Computed values

formula & system & method & remark & result \\
\hline
SiH4* + Cl* → SiH3* + HCl* step on Si-terminated MoSi2(112) (tetragonal phase) at 4.8 nm⁻² Cl precoverage & 1.24 nm² cell & harmonic transition-state theory on optB88-vdW//rev-vdW-DF2 & the same calculation in rev-vdW-DF2 missed its lab check on clean surfaces' barriers; the surface itself rearranges; the layer rearranges into a higher form than its reference, and a lower one may exist & log10 of the forward rate coefficient in s⁻¹ per surface site at 200 °C, for unit coverages of the reactants -3.0; log10 of the forward rate coefficient in s⁻¹ per surface site at 300 °C, for unit coverages of the reactants -0.4; log10 of the forward rate coefficient in s⁻¹ per surface site at 400 °C, for unit coverages of the reactants 1.5; 300 °C reverse rate constant per site at unit coverages, log10(k/s⁻¹) 5.0 \\
the reaction SiN(CH3)2* → N(CH3)2* + Si* on Si/Ti-terminated Ti5Si3(0001) & - & harmonic transition-state theory on optB88-vdW//rev-vdW-DF2 & the same calculation in rev-vdW-DF2 missed its lab check on barriers; the program warned about an electronic state & log10 k_fwd (s⁻¹) at 200 °C 3.2; log10 k_fwd (s⁻¹) at 300 °C 5.0; log10 k_fwd (s⁻¹) at 400 °C 6.3; 300 °C reverse rate constant per site at unit coverages, log10(k/s⁻¹) 3.1 \\
reaction HfH(cyclo[CCHCHCHCH])CpCl* → HfH(cyclo[CCHCHCHCH])(Cp)* + Cl* on Hf/N-terminated HfN(100) & - & harmonic transition-state theory on RPBE//rev-vdW-DF2 & - & log10 k_fwd (s⁻¹) at 200 °C 9.5; log10 k_fwd (s⁻¹) at 300 °C 10.0; log10 k_fwd (s⁻¹) at 400 °C 10.4; 300 °C reverse rate constant per site at unit coverages, log10(k/s⁻¹) 8.1 \\
the reaction SiH3Cl* → SiH2Cl* + H* on Co/Si-terminated CoSi(100) precovered with 1.3 iPr-amd per nm² & 1.56 nm² cell, iPr-amd: N,N'-diisopropylacetamidinate & harmonic transition-state theory on optB88-vdW//rev-vdW-DF2 & the same calculation in rev-vdW-DF2 missed its lab check on clean surfaces' barriers; it may split as it lands & log10 k_fwd (s⁻¹) at 200 °C 10.6; log10 k_fwd (s⁻¹) at 300 °C 11.1; log10 k_fwd (s⁻¹) at 400 °C 11.5 \\
elementary step cyclo[CH(O)CHCH2CH2CHCH]* → cyclo[CH(O)CHCHCH2CHCH]* + H* on the Rh(100) surface & - & harmonic transition-state theory on RPBE//rev-vdW-DF2 & - & log10 k_fwd (s⁻¹) at 200 °C 10.3; log10 k_fwd (s⁻¹) at 300 °C 10.7; log10 k_fwd (s⁻¹) at 400 °C 11.0; 300 °C reverse rate constant per site at unit coverages, log10(k/s⁻¹) 6.5 \\
surface reaction Ru(acac)(ads) → Ru(CH3C(O)CHC(CH2)O)(ads) + H(ads) on Ru(10-11) & acac: acetylacetonate & harmonic transition-state theory on rev-vdW-DF2 & this method missed its lab check on barriers; close to its periodic image, so may depend on the cell's size & log10 k_fwd (s⁻¹) at 200 °C 11.9; log10 k_fwd (s⁻¹) at 300 °C 12.1; log10 k_fwd (s⁻¹) at 400 °C 12.2 \\
*AlH(CH3)2Cl → *AlH(CH3)2 + *Cl on NiAl(100) (Al-terminated) & - & harmonic transition-state theory on rev-vdW-DF2 & this method missed its lab check on barriers; a bond is so stretched that an adsorbate may be little more than its pieces & log10 k_fwd (s⁻¹) at 200 °C 10.0; log10 k_fwd (s⁻¹) at 300 °C 10.4; log10 k_fwd (s⁻¹) at 400 °C 10.7 \\
bond scission step Si3H8* → SiH3SiH2SiH2* + H* on the Ni/Si-terminated (111) facet of NiSi at an initial coverage of 6.9 Cl* per nm² & 1.16 nm² cell & harmonic transition-state theory on RPBE//rev-vdW-DF2 & an adsorbed state may be short-lived; the reactant is unbound in this method, so this means little & log10 k_fwd (s⁻¹) at 200 °C 9.2; log10 k_fwd (s⁻¹) at 300 °C 9.8; log10 k_fwd (s⁻¹) at 400 °C 10.3 \\
the reaction CH3OH* → CH3O* + H* on Ir(211) precovered with 1.6 (Cp) per nm² & 1.82 nm² cell & harmonic transition-state theory on r²SCAN+rVV10//rev-vdW-DF2 & the same calculation in rev-vdW-DF2 missed its lab check on clean surfaces' barriers & log10 k_fwd (s⁻¹) at 200 °C 8.6; log10 k_fwd (s⁻¹) at 300 °C 9.3; log10 k_fwd (s⁻¹) at 400 °C 9.9; 300 °C reverse rate constant per site at unit coverages, log10(k/s⁻¹) 1.2 \\
CN* → C* + N* on Al/Ru-terminated RuAl(110) & - & harmonic transition-state theory on RPBE//rev-vdW-DF2 & the surface itself rearranges & log10 k_fwd (s⁻¹) at 200 °C -5.9; log10 k_fwd (s⁻¹) at 300 °C -2.7; log10 k_fwd (s⁻¹) at 400 °C -0.5; 300 °C reverse rate constant per site at unit coverages, log10(k/s⁻¹) -7.2 \\
the reaction Al(CH3CH(CH2)CH3)I* → AlI* + CH3CH(CH2)CH3* on Al/Cu-terminated η2-CuAl(001) (axes b < c < a) & - & harmonic transition-state theory on RPBE//rev-vdW-DF2 & - & log10 k_fwd (s⁻¹) at 200 °C 4.9; log10 k_fwd (s⁻¹) at 300 °C 6.2; log10 k_fwd (s⁻¹) at 400 °C 7.1; 300 °C reverse rate constant per site at unit coverages, log10(k/s⁻¹) 6.0 \\
*CH3CH → *CH3C + *H on Ni2Al3(10-11) (Al-terminated) & - & harmonic transition-state theory on optB88-vdW//rev-vdW-DF2 & the same calculation in rev-vdW-DF2 missed its lab check on barriers & log10 k_fwd (s⁻¹) at 200 °C -0.2; log10 k_fwd (s⁻¹) at 300 °C 2.2; log10 k_fwd (s⁻¹) at 400 °C 3.9; 300 °C reverse rate constant per site at unit coverages, log10(k/s⁻¹) -3.3 \\
the reaction N2H4* → NH2NH* + H* on Mo(110) precovered with 6.2 I per nm² & 1.12 nm² cell & harmonic transition-state theory on r²SCAN+rVV10//rev-vdW-DF2 & the same calculation in rev-vdW-DF2 missed its lab check on clean surfaces' barriers & log10 k_fwd (s⁻¹) at 200 °C 6.3; log10 k_fwd (s⁻¹) at 300 °C 7.5; log10 k_fwd (s⁻¹) at 400 °C 8.3; 300 °C reverse rate constant per site at unit coverages, log10(k/s⁻¹) -2.1 \\
SiH3I* → SiH3* + I* on Co/Si-terminated CoSi2(110) & - & harmonic transition-state theory on rev-vdW-DF2 & this method missed its lab check on barriers; it probably has a faster way to split & log10 k_fwd (s⁻¹) at 200 °C 11.5; log10 k_fwd (s⁻¹) at 300 °C 11.7; log10 k_fwd (s⁻¹) at 400 °C 11.8; 300 °C reverse rate constant per site at unit coverages, log10(k/s⁻¹) 8.0; log10 of the reactive uptake coefficient per gas-surface collision at T = 300 °C 0.0 \\
CH3* dissociation into CH2* and H* on Al-terminated Al3Ti(110) with 12.1 preadsorbed C atoms per nm² & 1.4 nm² cell & harmonic transition-state theory on RPBE//rev-vdW-DF2 & the surface itself rearranges; the layer rearranges into a lower form than its reference; the layer has a lower arrangement that the search missed; counts from the reactant's rearranged layer; the search may have missed a lower arrangement of the layer; may include a further rebuilding of the surface & log10 k_fwd (s⁻¹) at 200 °C 0.5; log10 k_fwd (s⁻¹) at 300 °C 2.6; log10 k_fwd (s⁻¹) at 400 °C 4.1 \\
Pt(CH2CHCH2)2 + H → Pt(CH2CHCH2) + CH3CHCH2 reaction with all species adsorbed on Pt(111) & - & harmonic transition-state theory on RPBE//rev-vdW-DF2 & the saddle is only one stage's, and another may be higher; DFT didn't follow the whole path & log10 of the forward rate coefficient in s⁻¹ per surface site at 200 °C, for unit coverages of the reactants 4.1; log10 of the forward rate coefficient in s⁻¹ per surface site at 300 °C, for unit coverages of the reactants 5.8; log10 of the forward rate coefficient in s⁻¹ per surface site at 400 °C, for unit coverages of the reactants 7.1; 300 °C reverse rate constant per site at unit coverages, log10(k/s⁻¹) 2.8 \\
the reaction Si2H6* → 2 SiH3* on Ni-terminated δ-Ni2Si(100) (axes b < a < c) precovered with 5.7 CO per nm² & 1.05 nm² cell & harmonic transition-state theory on RPBE//rev-vdW-DF2 & an adsorbate has partly split; it may split as it lands; the layer rearranges into a higher form than its reference, and a lower one may exist & log10 k_fwd (s⁻¹) at 200 °C 8.8; log10 k_fwd (s⁻¹) at 300 °C 9.5; log10 k_fwd (s⁻¹) at 400 °C 10.0 \\
Si3H8* dissociation into SiH3SiHSiH3* and H* on Si-terminated TaSi2(10-12) with 15.7 preadsorbed F atoms per nm² & 1.53 nm² cell & harmonic transition-state theory on rev-vdW-DF2 & this method missed its lab check on clean surfaces' barriers; the surface itself rearranges; the layer rearranges into a lower form than its reference; an adsorbed state may be short-lived; it may split as it lands; the layer has a lower arrangement that the search missed; counts from the reactant's rearranged layer; the top may be too high, as its layer is in a higher form than the reactant's; the search may have missed a lower arrangement of the layer; may include a further rebuilding of the surface & log10 k_fwd (s⁻¹) at 200 °C -1.7; log10 k_fwd (s⁻¹) at 300 °C 0.7; log10 k_fwd (s⁻¹) at 400 °C 2.4 \\
decomposition of AlI* to Al* and I* on the (110) surface of RhAl, Al/Rh-terminated and precovered with 7.9 P per nm² & 1.01 nm² cell & harmonic transition-state theory on rev-vdW-DF2 & this method missed its lab check on clean surfaces' barriers; the surface itself rearranges; the layer rearranges into a lower form than its reference; the layer has a lower arrangement that the search missed; counts from the reactant's rearranged layer; the search may have missed a lower arrangement of the layer & log10 k_fwd (s⁻¹) at 200 °C -2.6; log10 k_fwd (s⁻¹) at 300 °C 0.0; log10 k_fwd (s⁻¹) at 400 °C 1.9 \\
ZrI* dissociation to Zr* + I* on Al-terminated ZrAl3(110) (D0₂₃ structure) & - & harmonic transition-state theory on r²SCAN+rVV10//rev-vdW-DF2 & the same calculation in rev-vdW-DF2 missed its lab check on barriers & log10 k_fwd (s⁻¹) at 200 °C 1.4; log10 k_fwd (s⁻¹) at 300 °C 3.3; log10 k_fwd (s⁻¹) at 400 °C 4.6; 300 °C reverse rate constant per site at unit coverages, log10(k/s⁻¹) 8.9 \\
reaction TiI4* → TiI3* + I* on Al-terminated γ-TiAl(110) precovered with 8.8 H per nm² & 1.37 nm² cell & harmonic transition-state theory on r²SCAN+rVV10//rev-vdW-DF2 & the same calculation in rev-vdW-DF2 missed its lab check on clean surfaces' barriers; the energy of spin polarization is rev-vdW-DF2's; the slab's lower magnetic state isn't used; may be too fast, as any rise to the separated fragments isn't counted; DFT didn't follow the whole path & log10 k_fwd (s⁻¹) at 200 °C 9.6; log10 k_fwd (s⁻¹) at 300 °C 10.1; log10 k_fwd (s⁻¹) at 400 °C 10.4; log10 of the unblocked reaction probability per gas-surface encounter at 300 °C (no blocking by the layer) 0.0 \\
dissociation of adsorbed cyclo[CH2CH2CH2CHCH] into adsorbed cyclo[CH2CH2CHCHCH] and adsorbed H on the Si-terminated ZrSi2(021) slab (axis convention c < a < b) & - & harmonic transition-state theory on RPBE//rev-vdW-DF2 & - & log10 k_fwd (s⁻¹) at 200 °C 0.8; log10 k_fwd (s⁻¹) at 300 °C 3.0; log10 k_fwd (s⁻¹) at 400 °C 4.6; 300 °C reverse rate constant per site at unit coverages, log10(k/s⁻¹) 3.3; log10 of the reactive uptake coefficient per gas-surface collision at T = 300 °C -13.1 \\
dissociation of adsorbed WOF into adsorbed WF and O on F-covered, Si-terminated tetragonal WSi2(112) (9.6 F nm⁻²) & 1.24 nm² cell & harmonic transition-state theory on r²SCAN+rVV10//rev-vdW-DF2 & the same calculation in rev-vdW-DF2 missed its lab check on clean surfaces' barriers; the surface itself rearranges; the layer rearranges into a higher form than its reference, and a lower one may exist; the barrier may be too high, as the path starts above the reactants' lowest state; may include a further rebuilding of the surface & log10 k_fwd (s⁻¹) at 200 °C -4.2; log10 k_fwd (s⁻¹) at 300 °C -1.2; log10 k_fwd (s⁻¹) at 400 °C 1.0 \\